With MACE-MPA-0+D3(BJ) (machine-learned potential), we obtain for ordered ZnTe₀.₇₅S₀.₂₅ [P-43m] a mixing energy relative to ZnTe and ZnS in the F-43m structure of 36.22 meV per atom.
Calculations on Zn2TeS [P-4m2] with DFT-r2SCAN yield a mixing energy relative to ZnTe and ZnS in the F-43m structure of 67.64 meV per atom.
With MACE-MPA-0 (machine-learned potential), we obtain for ordered ZnTe₀.₂₅S₀.₇₅ [P-43m] a mixing energy relative to ZnTe and ZnS in the F-43m structure of 63.91 meV per atom.